DFT results

## Sr$_{3}$Pb [Pm$\bar{3}$m]
DFT (PBE) results
total magnetic moment per atom: 0.00 Bohr magnetons per atom